{"compound": "aqueous cleavage of the Si-H bond of SiH-H on an edge of a ten-atom cage cut from silicon and capped with H, as on a (100) face (a cluster model of silicon) by F⁻", "system": "associative pathway, 3 additional explicit waters, etchant concentration 1 mol/L", "method": "ωB97M-V/C-PCM//B3LYP-D4", "remark": "this method missed its lab check; the change with temperature is unreliable", "base-10 logarithm of the per-bond Eyring rate in s⁻¹ at 80 °C and an etchant concentration of 1 mol L⁻¹": -6.4}
{"compound": "OH⁻ attack in aqueous solution that breaks the Si–Si bond of Si(OH)-Si below the dimer of a nine-atom Si(100) cluster passivated with hydrogen", "system": "associative pathway, 3 additional explicit waters, etchant concentration 1 mol/L", "method": "LC-ωPBE-D3(BJ)/SMD//B3LYP-D4", "remark": "this method missed its lab check; the change with temperature is unreliable", "base-10 logarithm of the per-bond Eyring rate in s⁻¹ at 80 °C and an etchant concentration of 1 mol L⁻¹": 4.6}
{"compound": "breaking of the Si-O bond in a cluster model of SiO2, Si(OSiH3)2F-OSiH3, on reaction with H2SO4 in the aqueous phase", "system": "explicit solvation by 3 extra waters, 1 molar etchant in preassociated form, associative channel", "method": "PBE0-D3(BJ)/SMD//B3LYP-D4", "remark": "this method missed its lab check; the change with temperature is unreliable", "log10(k_Eyring/s⁻¹) per bond at 80 °C with 1 mol/L pre-associated etchant": -0.5, "log10(k_Eyring/s⁻¹) per bond at 160 °C with 1 mol/L pre-associated etchant": 0.0}
{"compound": "Si-O bond breaking by F⁻(aq) in SiO2 modeled as a SiF3-OSiH3 cluster", "system": "associative pathway, 3 additional explicit waters, etchant concentration 1 mol/L", "method": "DLPNO-CCSD(T)/CBS//B3LYP-D4 plus ωB97M-V/SMD solvation", "remark": "this method missed its lab check; the change with temperature is unreliable; rough, as its top isn't a saddle", "base-10 logarithm of the per-bond Eyring rate in s⁻¹ at 80 °C and an etchant concentration of 1 mol L⁻¹": 3.5}
{"compound": "H3PO4 pathway for Si–O cleavage of the SiO_xN_y model cluster Si(OSiH3)2(NH2)-OSiH3 in water", "system": "associative pathway, 3 additional explicit waters, etchant concentration 1 mol/L", "method": "r²SCAN-D4/SMD//B3LYP-D4", "remark": "this method missed its lab check; the change with temperature is unreliable; probably overstates the barrier, as another protonated group would leave first", "base-10 logarithm of the per-bond Eyring rate in s⁻¹ at 80 °C and an etchant concentration of 1 mol L⁻¹": 5.0, "base-10 logarithm of the per-bond Eyring rate in s⁻¹ at 160 °C and an etchant concentration of 1 mol L⁻¹": 4.9}
{"compound": "aqueous oxidation of the Si-H bond of Si(AsH2)(SiH3)(OH)-H (a cluster model of silicon with arsenic) by peracetic acid", "system": "one-step oxidation pathway at c_etchant = 1 M, model with 3 additional explicit H₂O", "method": "PBE0-D3(BJ)/SMD//B3LYP-D4", "remark": "this method missed its lab check; the change with temperature is unreliable", "base-10 logarithm of the per-bond Eyring rate in s⁻¹ at 80 °C and an etchant concentration of 1 mol L⁻¹": -2.7}
{"compound": "the aqueous cleavage of the In-O bond of InF2(H2O)-OIn(OH)2(H2O) (a cluster model of In2O3) by water", "system": "3 further explicit waters, in pure water, hydrolysis", "method": "LC-ωPBE-D3(BJ)/SMD//B3LYP-D4", "remark": "this method missed its lab check; the change with temperature is unreliable; the metal has fewer neighbors than in many solids, so may react far more easily than its film; the metal may hold too few waters; ωB97M-V's barriers on metals are below measured ones; forms with a further bridge, which can be much lower, were left out", "common logarithm of the transition-state theory (TST) rate per bond per second in pure water at 80 °C": 5.6, "common logarithm of the transition-state theory (TST) rate per bond per second in pure water at 160 °C": 6.8}
{"compound": "Si-C bond breaking by acid hydrolysis (H3O⁺, aqueous) in the SiF3-CH3 cluster model of a low-dielectric-constant organosilicate", "system": "associative pathway, 2 additional explicit waters, etchant concentration 1 mol/L", "method": "PBE0-D3(BJ)/SMD//B3LYP-D4", "remark": "this method missed its lab check; the change with temperature is unreliable; probably too high, as the hydronium must stay beside the bond", "base-10 logarithm of the per-bond Eyring rate in s⁻¹ at 80 °C and an etchant concentration of 1 mol L⁻¹": -15.4, "base-10 logarithm of the per-bond Eyring rate in s⁻¹ at 160 °C and an etchant concentration of 1 mol L⁻¹": -11.8}
{"compound": "the aqueous cleavage of the Sn-O bond of Sn(OH)3-OSn(OH)2CH3 (a cluster model of a tin-oxo resist) by F⁻", "system": "3 further explicit waters, etchant at 1 mol/L, a path on which the metal first binds the new group", "method": "ωB97M-V/C-PCM//B3LYP-D4", "remark": "this method missed its lab check; the change with temperature is unreliable; the metal has fewer neighbors than in many solids, so may react far more easily than its film; the metal may hold too few waters; ωB97M-V's barriers on metals are below measured ones; forms with a further bridge, which can be much lower, were left out", "base-10 logarithm of the per-bond Eyring rate in s⁻¹ at 80 °C and an etchant concentration of 1 mol L⁻¹": 4.9}
{"compound": "Si-Si bond scission (Si cluster model: Si(OH)3-SiH3, etchant: HF + H3O⁺, solvent: water)", "system": "explicit solvation by 3 extra waters, 1 molar etchant in preassociated form, associative channel", "method": "DLPNO-CCSD(T)/CBS//B3LYP-D4 plus ωB97M-V/SMD solvation", "remark": "this method missed its lab check; the change with temperature is unreliable", "log10(k_Eyring/s⁻¹) per bond at 80 °C with 1 mol/L pre-associated etchant": -4.0}
{"compound": "aqueous cleavage of the Si-O bond of SiF3-OSi(CH3)3 (a cluster model of a silylated oxide or low-k film) by HF with H3O⁺", "system": "explicit solvation by 3 extra waters, 1 molar etchant in preassociated form, associative channel", "method": "ωB97M-V/C-PCM//B3LYP-D4", "remark": "this method missed its lab check; the change with temperature is unreliable", "log10(k_Eyring/s⁻¹) per bond at 80 °C with 1 mol/L pre-associated etchant": -0.8}
{"compound": "reaction SiH2(SiH3)-SiH3 + HCl (Si-Si cleavage, aqueous, Si cluster model)", "system": "reactants plus 3 explicit H2O, preformed etchant complex conc. 1 M, direct non-adduct route", "method": "r²SCAN-D4/SMD//B3LYP-D4", "remark": "this method missed its lab check; the change with temperature is unreliable", "log10(k_Eyring/s⁻¹) per bond at 80 °C with 1 mol/L pre-associated etchant": -7.8}
{"compound": "OH⁻-mediated Ge–Si bond scission in the SiGe model cluster Ge(SiH3)2(OH)-SiH3 in water", "system": "3 additional explicit water molecules, 1 M etchant, direct pathway without adduct formation", "method": "r²SCAN-D4/SMD//B3LYP-D4", "remark": "this method missed its lab check; the change with temperature is unreliable; ωB97M-V's barriers for Ge and SiGe are far above those from measured etch rates", "base-10 logarithm of the per-bond Eyring rate in s⁻¹ at 80 °C and an etchant concentration of 1 mol L⁻¹": -2.0}
{"compound": "the aqueous cleavage of the B-N bond of B(OH)2-NHSiH3 (a cluster model of SiBN) by HF with H3O⁺", "system": "3 further explicit waters, etchant at 1 mol/L, its parts already together, associative path", "method": "ωB97M-V/C-PCM//B3LYP-D4", "remark": "this method missed its lab check; the change with temperature is unreliable", "log10(k_Eyring/s⁻¹) per bond at 80 °C with 1 mol/L pre-associated etchant": 6.2}
{"compound": "the aqueous cleavage of the Sn-O bond of Sn(OH)3-OSn(OH)3 (a cluster model of SnO2) by OH⁻", "system": "1 further explicit water, etchant at 1 mol/L, hydrolysis", "method": "PBE0-D3(BJ)/SMD//B3LYP-D4", "remark": "this method missed its lab check; the change with temperature is unreliable; the metal has fewer neighbors than in many solids, so may react far more easily than its film; the metal may hold too few waters; with so few waters the separated reactants lie too high, so the etchant seems too reactive; ωB97M-V's barriers on metals are below measured ones; forms with a further bridge, which can be much lower, were left out", "base-10 logarithm of the per-bond Eyring rate in s⁻¹ at 80 °C and an etchant concentration of 1 mol L⁻¹": 7.0}
{"compound": "aqueous acid attack by H3O⁺ on cluster-modeled GaAs (Ga(OH)2(H2O)-AsH2) with hydrolytic Ga-As bond rupture", "system": "1 further explicit water, etchant at 1 mol/L, hydrolysis", "method": "PBE0-D3(BJ)/SMD//B3LYP-D4", "remark": "this method missed its lab check; the change with temperature is unreliable; the metal has fewer neighbors than in many solids, so may react far more easily than its film; the metal may hold too few waters; with so few waters the separated reactants lie too high, so the etchant seems too reactive; ωB97M-V's barriers on metals are below measured ones", "base-10 logarithm of the per-bond Eyring rate in s⁻¹ at 80 °C and an etchant concentration of 1 mol L⁻¹": 3.8, "base-10 logarithm of the per-bond Eyring rate in s⁻¹ at 160 °C and an etchant concentration of 1 mol L⁻¹": 5.6}
{"compound": "aqueous cleavage of the Si-Si bond of SiH2(OH)-SiH2BH3⁻ (a cluster model of boron-doped silicon) by F⁻", "system": "associative pathway, 3 additional explicit waters, etchant concentration 1 mol/L", "method": "r²SCAN-D4/SMD//B3LYP-D4", "remark": "this method missed its lab check; the change with temperature is unreliable; continuum solvation is poor at so high a charge", "base-10 logarithm of the per-bond Eyring rate in s⁻¹ at 80 °C and an etchant concentration of 1 mol L⁻¹": -5.9}
{"compound": "the aqueous cleavage of the Si-H bond of SiH(GeH3)2-H (a cluster model of SiGe) by HF", "system": "3 further explicit waters, etchant at 1 mol/L, associative path", "method": "ωB97M-V/C-PCM//B3LYP-D4", "remark": "this method missed its lab check; the change with temperature is unreliable", "base-10 logarithm of the per-bond Eyring rate in s⁻¹ at 80 °C and an etchant concentration of 1 mol L⁻¹": -3.1}
{"compound": "the aqueous oxidation of the Si-Si bond of SiH2(OH)-Si(GeH3)3 (a cluster model of SiGe) by HO2⁻", "system": "3 further explicit waters, etchant at 1 mol/L, multistep oxidation", "method": "PBE0-D3(BJ)/SMD//B3LYP-D4", "remark": "this method missed its lab check; the change with temperature is unreliable", "base-10 logarithm of the per-bond Eyring rate in s⁻¹ at 80 °C and an etchant concentration of 1 mol L⁻¹": 7.2}
{"compound": "GeF3-H oxidation at the Ge-H bond (oxidant: H2O2, solvent: water)", "system": "3 additional explicit water molecules, 1 M etchant, stepwise oxidation", "method": "DLPNO-CCSD(T)/CBS//B3LYP-D4 plus ωB97M-V/SMD solvation", "remark": "this method missed its lab check; the change with temperature is unreliable; ωB97M-V's barriers for Ge and SiGe are far above those from measured etch rates", "base-10 logarithm of the per-bond Eyring rate in s⁻¹ at 80 °C and an etchant concentration of 1 mol L⁻¹": -7.3}
{"compound": "the aqueous cleavage of the Ge-O bond of GeF3-OSiH3 (a cluster model of SiGe's oxide) by H2O2 (keeping its O-O bond)", "system": "3 further explicit waters, etchant at 1 mol/L, associative path", "method": "r²SCAN-D4/SMD//B3LYP-D4", "remark": "this method missed its lab check; the change with temperature is unreliable", "base-10 logarithm of the per-bond Eyring rate in s⁻¹ at 80 °C and an etchant concentration of 1 mol L⁻¹": 6.1}
{"compound": "hydrolysis of the Hf–O bond in the HfO2 cluster model Hf(OH)3-OHf(OH)3 by H2O in aqueous solution", "system": "pure-water hydrolysis, 3 explicit water molecules added", "method": "PBE0-D3(BJ)/SMD//B3LYP-D4", "remark": "this method missed its lab check; the change with temperature is unreliable; the metal has fewer neighbors than in many solids, so may react far more easily than its film; the metal may hold too few waters; ωB97M-V's barriers on metals are below measured ones; forms with a further bridge, which can be much lower, were left out", "common logarithm of the transition-state theory (TST) rate per bond per second in pure water at 80 °C": 3.9, "common logarithm of the transition-state theory (TST) rate per bond per second in pure water at 160 °C": 5.4}
{"compound": "the aqueous cleavage of the Hf-O bond of Hf(OH)2F-OHf(OH)3 (a cluster model of HfO2) by H3PO4", "system": "3 further explicit waters, etchant at 1 mol/L, a path on which the metal first binds the new group", "method": "LC-ωPBE-D3(BJ)/SMD//B3LYP-D4", "remark": "this method missed its lab check; the change with temperature is unreliable; the metal has fewer neighbors than in many solids, so may react far more easily than its film; the metal may hold too few waters; ωB97M-V's barriers on metals are below measured ones; forms with a further bridge, which can be much lower, were left out", "base-10 logarithm of the per-bond Eyring rate in s⁻¹ at 80 °C and an etchant concentration of 1 mol L⁻¹": 2.2, "base-10 logarithm of the per-bond Eyring rate in s⁻¹ at 160 °C and an etchant concentration of 1 mol L⁻¹": 4.3}
{"compound": "the aqueous cleavage of the Si-O bond of Si(OH)3-OH by NH2OH (by its O)", "system": "3 further explicit waters, etchant at 1 mol/L, associative path", "method": "DLPNO-CCSD(T)/CBS//B3LYP-D4 plus ωB97M-V/SMD solvation", "remark": "this method missed its lab check; the change with temperature is unreliable", "base-10 logarithm of the per-bond Eyring rate in s⁻¹ at 80 °C and an etchant concentration of 1 mol L⁻¹": -0.4}
{"compound": "OH⁻-mediated In–O bond scission in the In2O3 model cluster InF2(H2O)-OIn(OH)2(H2O) in water", "system": "hydrolysis in 1 M etchant with 3 extra explicit solvent waters", "method": "ωB97M-V/C-PCM//B3LYP-D4", "remark": "this method missed its lab check; the change with temperature is unreliable; the metal has fewer neighbors than in many solids, so may react far more easily than its film; the metal may hold too few waters; ωB97M-V's barriers on metals are below measured ones; forms with a further bridge, which can be much lower, were left out", "base-10 logarithm of the per-bond Eyring rate in s⁻¹ at 80 °C and an etchant concentration of 1 mol L⁻¹": 6.0}
{"compound": "aqueous cleavage of the As-O bond of As(OH)2-OAs(OH)2 (a cluster model of the native oxide of a III-V compound of As) by H3PO4", "system": "3 additional explicit water molecules, 1 M etchant, direct pathway without adduct formation", "method": "ωB97M-V/C-PCM//B3LYP-D4", "remark": "this method missed its lab check; the change with temperature is unreliable", "base-10 logarithm of the per-bond Eyring rate in s⁻¹ at 80 °C and an etchant concentration of 1 mol L⁻¹": 2.5, "base-10 logarithm of the per-bond Eyring rate in s⁻¹ at 160 °C and an etchant concentration of 1 mol L⁻¹": 2.4}
{"compound": "rupture of the silicon–carbon bond of the low-k organosilicate model compound Si(OH)3-CH3 by HF in an aqueous medium", "system": "associative pathway, 3 additional explicit waters, etchant concentration 1 mol/L", "method": "r²SCAN-D4/SMD//B3LYP-D4", "remark": "this method missed its lab check; the change with temperature is unreliable", "base-10 logarithm of the per-bond Eyring rate in s⁻¹ at 80 °C and an etchant concentration of 1 mol L⁻¹": -10.2}
{"compound": "aqueous Si-N bond scission in Si(NH2)2(OH)-NH2 (a cluster representing silicon nitride) by HF in the presence of H3O⁺", "system": "explicit solvation by 3 extra waters, 1 molar etchant in preassociated form, associative channel", "method": "LC-ωPBE-D3(BJ)/SMD//B3LYP-D4", "remark": "this method missed its lab check; the change with temperature is unreliable; another path, with a much lower barrier, may be taken instead; ωB97M-V's Si-N barriers are far below those from measured etch rates", "log10(k_Eyring/s⁻¹) per bond at 80 °C with 1 mol/L pre-associated etchant": 5.3}
{"compound": "Si–Cl bond cleavage in SiCl(OH)2-Cl by HF in aqueous solution", "system": "associative pathway, 3 additional explicit waters, etchant concentration 1 mol/L", "method": "r²SCAN-D4/SMD//B3LYP-D4", "remark": "this method missed its lab check; the change with temperature is unreliable", "base-10 logarithm of the per-bond Eyring rate in s⁻¹ at 80 °C and an etchant concentration of 1 mol L⁻¹": 5.3}
{"compound": "Si nitride Si-N scission by NH3 (Si(NHSiH3)2F-NHSiH3 cluster, aqueous phase)", "system": "associative pathway, 3 additional explicit waters, etchant concentration 1 mol/L", "method": "ωB97M-V/C-PCM//B3LYP-D4", "remark": "this method missed its lab check; the change with temperature is unreliable; ωB97M-V's Si-N barriers are far below those from measured etch rates", "base-10 logarithm of the per-bond Eyring rate in s⁻¹ at 80 °C and an etchant concentration of 1 mol L⁻¹": -0.6}
{"compound": "aqueous oxidation of the Si-Si bond of SiH(OH)-SiH2 in the ring SiH(OH)(SiH2)4 (a cluster model of amorphous silicon) by peracetic acid", "system": "3 additional explicit water molecules, 1 M etchant, stepwise oxidation", "method": "ωB97M-V/C-PCM//B3LYP-D4", "remark": "this method missed its lab check; the change with temperature is unreliable", "base-10 logarithm of the per-bond Eyring rate in s⁻¹ at 80 °C and an etchant concentration of 1 mol L⁻¹": -1.2}
{"compound": "the aqueous cleavage of the Si-N bond of Si(NHSiH3)2(OH)-NHSiH3 (a cluster model of silicon nitride) by H2PO4⁻", "system": "3 further explicit waters, etchant at 1 mol/L, associative path", "method": "PBE0-D3(BJ)/SMD//B3LYP-D4", "remark": "this method missed its lab check; the change with temperature is unreliable; ωB97M-V's Si-N barriers are far below those from measured etch rates", "base-10 logarithm of the per-bond Eyring rate in s⁻¹ at 80 °C and an etchant concentration of 1 mol L⁻¹": 3.5, "base-10 logarithm of the per-bond Eyring rate in s⁻¹ at 160 °C and an etchant concentration of 1 mol L⁻¹": 3.3}